Calculated properties

| Crystal | System | Functional | Remark | Result |
|---|---|---|---|---|
| amorphous SiO<sub>2</sub> with 4.1 OH/nm² | band of the C-C stretch of CH3 bonded to C (mixed with the rock of CH3 bonded to C; one mode per cell) at the reacting site before the step O-H* + O-Ru(EtCp)* → (O)2Ru* + EtCpH (earlier: Ru(EtCp)(dmpd) binds at O-H and loses dmpd as Hdmpd; dmpd = 2,4-dimethylpentadienyl), in-plane cell area of 1.5 nm² | rev-vdW-DF2 | not checked against measurements; one small patch, and a learned potential made the glass | infrared intensity (per cell, field normal to the surface) 0.4 km/mol |
| β-Si<sub>3</sub>N<sub>4</sub>(0001) with NH<sub>2</sub> and NH coverages of 6.0 and 6.0 nm⁻² | band of the bend of NH bonded to two Si (mixed with the antisymmetric Si-N stretch of NH bonded to two Si; the higher in wavenumber of 2 such; one mode per cell) at the reacting site before the step N-H* + N-HfCl3* → (N)2HfCl2* + HCl (earlier: HfCl4 binds at N-H and loses Cl as HCl), in-plane cell area of 1.5 nm² | DFT-PBEsol | not checked against measurements; rough, from few k-points | infrared intensity (per cell, summed over both in-plane directions) 230 km/mol |
| fully passivated Si(100)-2×1 with one NH<sub>2</sub> on each dimer atom along one side of the row and one H on each along the other | band of the scissor of NH2 bonded to Si (4 modes per cell) at the reacting site before the step N-H* + MoO2Cl2 → N-MoO2Cl* + HCl, in-plane cell area of 1.2 nm² | rev-vdW-DF2 | not checked against measurements | infrared intensity (per cell, field normal to the surface) 33 km/mol |